Computed values

Formula	Symmetry	System	Theory	Remark	Result
amorphous InGaZnO4	-	H atom (neighbours Zn at 1.63 Å (which has 3 O), Ga at 1.90 Å (4 O); nearest O at 2.46 and 2.55 Å) at interstitial H (charge -1; as H on metal; nearest metals Zn at 1.6 Å, Ga at 1.9 Å, Zn at 2.7 Å, Zn at 3.0 Å and Zn at 3.6 Å)	HSE06 on r²SCAN geometries	such values missed their lab check, which had only other elements; a learned potential made the glass; usually not the lowest form at this charge	²H quadrupole coupling constant C_Q 0.060 MHz; electric-field-gradient (EFG) asymmetry η 0.40
a-In–Ga–Zn–O with cation ratio In:Ga:Zn = 2:2:1	-	Zn atom (bonded to 4 O; 2.32 Å from the defect) at interstitial H (charge +1; as a hydroxyl; nearest metals Zn at 2.3 Å, Zn at 2.5 Å, In at 2.7 Å, Ga at 2.9 Å and Ga at 3.0 Å)	LAK on r²SCAN geometries	such values missed their lab check; a learned potential made the glass; includes a lasting rearrangement of the glass	C_Q (e²qQ/h) of ⁶⁷Zn -20.5 MHz
ZB GaN containing 4.17% lithium and 8.33% zirconium (cation basis)	-	fully relaxed, single Ga42Zr4Li2N48 SQS	PBEsol	not checked against measurements	energy relative to the wurtzite phase 45.8 meV per formula unit
W	Pm-3n	dissolved Co	optB86b-vdW on r²SCAN geometries	the same calculation in r2SCAN missed its lab check	equilibrium activation energy for diffusion by the interstitial mechanism, relative to its most stable site 4.51 eV
a-In–Ga–Zn–O with cation ratio In:Ga:Zn = 1:1:2	-	O atom (bonded to 1 In and 2 Zn; 3.13 Å from the defect) at interstitial H (charge -1; as H on metal; nearest metals Zn at 1.7 Å, Zn at 1.7 Å, Zn at 2.7 Å, In at 2.9 Å and Zn at 3.0 Å)	HSE06 on r²SCAN geometries	such values missed their lab check; a learned potential made the glass; usually not the lowest form at this charge	¹⁷O NMR quadrupolar coupling parameter C_Q 5.15 MHz
He + I system (two neutral atoms in free space)	-	lowest state found, classical two-body scattering using the repulsive portion of V(R), COM collision energy	scalar-relativistic ωB97M-V	not checked against measurements	σm at 100 eV 1.91 Å²; σm at 300 eV 0.958 Å²; σm at 1000 eV 0.378 Å²; σm at 3000 eV 0.141 Å²
bare Ru(0001) surface	-	C atom (bonded to 2 H, C and Si) of intact adsorbed Si(nPr)Cl3, at a coverage of 0.99/nm²	PBEsol ΔSCF on r²SCAN+rVV10 geometries	its lab check passed, but had no case like this; at best metastable, as a reacted form is lower	C 1s core-level binding energy (CLBE, Fermi-level reference, aligned to one measured peak) 284.50 eV
gaseous Te(NMe2)(OH)	-	name: (dimethylamido)(hydroxo)tellurium	binary-encounter-Bethe (BEB) theory on Hartree-Fock orbitals with an ωB97M-V threshold	not checked against measurements	peak total electron-impact ionisation cross-section 14.0 Å²; electron impact energy at maximum σ_ion 72 eV
a-In–Ga–Zn–O with cation ratio In:Ga:Zn = 4:2:3	-	metal atom (of those within 4 Å) whose 1s level changes most at interstitial H (charge +1)	LAK ΔSCF on r²SCAN geometries	not checked against measurements; a learned potential made the glass; without the cell's charged background, about 0.2 eV higher per unit of positive charge; some sites include a lasting rearrangement of the glass	mean Zn 2p core-level binding-energy shift over 11 Zn sites (relative to the Zn mean in the defect-free film) 0.32 eV; minimum Zn 2p core-level binding-energy shift over 11 Zn sites (relative to the Zn mean in the defect-free film) 0.01 eV; highest Zn 2p core-level shift among 11 Zn sites, relative to the mean Zn 2p binding energy of the defect-free film 0.77 eV
amorphous Al2O3 surface with an OH density of 7.2 nm⁻²	-	MoO2Cl2 adsorbed on a full inhibitor layer of iodoethane (bound by EtI + H* → C2H5* + HI; 4.5 per nm²), less one molecule per cell,, 1.11 nm² slab cell, gas phase at 10 Pa	transition-state theory on HSE06-D3(BJ)//r²SCAN+rVV10	not checked against measurements; one patch of a glass that a learned potential made; the slab has a lower form; with estimated vibrations	log10(θ) at adsorption-desorption equilibrium for the intact molecule, 400 °C, reactions ignored -4.7
TiB2	P6/mmm	silver atom occupying a titanium lattice site, chemical potentials bounded by the elemental phases or spontaneous vacancy formation, competing compounds not considered	RPBE on r²SCAN geometries	not checked against measurements; may not be converged with the cell's size	Ag impurity formation energy in the Ti-rich limit, referenced to bulk Ag 6.59 eV; Ag impurity formation energy in the B-rich limit, referenced to bulk Ag 3.49 eV
methylated amorphous SiO2 with 2.8 Si-CH3/nm² and 1.4 OH/nm² (model of SiOCH)	-	reaction OH* + OctPO3H2 → C8H18O3P* + H2O (OctPO3H2 = octylphosphonic acid), 2.90 nm² supercell	optB88-vdW//r²SCAN+rVV10	r2SCAN+rVV10 missed its lab check on barriers; one patch of a glass that a learned potential made; the slab may have a lower form	Ea from the adsorbed state 0.84 eV; transition-state energy relative to the separated reactants -0.89 eV